Calculated properties

Formula  Symmetry  Case  Theory  Result
orthorhombic TiMoVN₃  Imm2, no. 44  pressure: 6 GPa  r2SCAN  largest Ti–ligand distance in the first coordination shell 2.099 Å; volumetric strain -1.825 %
monoclinic ZrTi₂N₃  P2/m, no. 10  uniaxial [010] strain of +1.2%  PBEsol  largest Ti–ligand distance in the first coordination shell 2.209 Å; average lateral strain -0.307 %
orthorhombic TiRuO₄  Cmmm, no. 65  -  PBEsol  largest Ti–ligand distance in the first coordination shell 1.988 Å
monoclinic Ti₃CuAl₂  P2/m, no. 10  biaxial ε_∥ = +2%, (001) plane  PBE  largest Ti–ligand distance in the first coordination shell 2.918 Å; strain perpendicular to the (001) plane -1.396 %
monoclinic ordered TiGe₀.₅Si₁.₅  P2/c, no. 13  biaxial ε_∥ = +2%, (001) plane  r2SCAN  largest Ti–ligand distance in the first coordination shell 3.269 Å; strain perpendicular to the (001) plane -0.678 %
orthorhombic TiZrGe  Cmcm, no. 63  biaxial ε_∥ = +2.4%, (001) plane  PBEsol  largest Ti–ligand distance in the first coordination shell 3.419 Å; strain perpendicular to the (001) plane -1.600 %
orthorhombic ordered Hf₀.₂₅Zr₀.₅Ti₀.₂₅Si  Pmm2, no. 25  -  LDA  largest Ti–ligand distance in the first coordination shell 3.346 Å
orthorhombic TiNbRu₄IrAl₃  Amm2, no. 38  biaxial ε_∥ = -2.25%, (100) plane  r2SCAN  largest Ti–ligand distance in the first coordination shell 3.175 Å; strain perpendicular to the (100) plane 2.105 %